compound & system & method & remark & ⁷¹Ga quadrupolar coupling constant C_Q [MHz] & electric field gradient asymmetry parameter \\
\hline
amorphous InGaZnO4 (cooled at 270 K/ps) & Ga atom (with a share of the trapped electrons; neighbours O at 1.88, 1.88 and 1.93 Å; nearest metal In at 2.64 Å; 2.56 Å from the defect) at interstitial H (charge -1; as a hydroxyl; nearest metals Zn at 2.4 Å, Zn at 2.4 Å, In at 2.5 Å, Ga at 2.6 Å and In at 2.6 Å) & LAK on r²SCAN geometries & such values missed their lab check; a learned potential made the glass; metals trap two of the electrons, and in HSE06 such forms are almost never as stable as charge +1; the sign means little, as η is near 1 & 9.2 & 0.94 \\